a-HfO₂ (6.7 F/nm²), Si atom (bonded to 2 N and 2 C) of intact adsorbed SiMe2(NMe2)2, adsorption density 0.84 nm⁻² by PBEsol ΔSCF on r²SCAN+rVV10 geometries (remark: its lab check passed, but had no case like this; one small patch, and a learned potential made the glass; the surface is metastable, as it has a lower form) → Si 2p3/2 BE (vs. E_vac of the adsorbate-free surface, one-point calibration to experiment) 107.39 eV
clean (0001) surface of β-Si₃N₄, Si atom (in F3Si; bonded to 3 F, and to N of the surface) of reacted SiF4 (split into F3Si (on N and Si) and F (on Si)), adsorption density 0.67 nm⁻² by r²SCAN ΔSCF on r²SCAN+rVV10 geometries (remark: its lab check passed, but had no case like this; the surface is metastable, as it has a lower form; other products may be lower) → Si 2p3/2 BE (vs. E_vac of the adsorbate-free surface, one-point calibration to experiment) 110.38 eV, Si 2p3/2 binding energy shift relative to the substrate peak 3.57 eV, Si 2p3/2 XPS shift due to initial-state effects, measured from the substrate's own peak 2.48 eV, Si 2p3/2 final-state shift vs. the substrate line 1.09 eV